formula; symmetry; theory; N(E) within ~0.4 eV of E_F [states/eV per atom]
Ti₄La₃CaO₁₂; Pm; hybrid DFT (HSE06); 0.307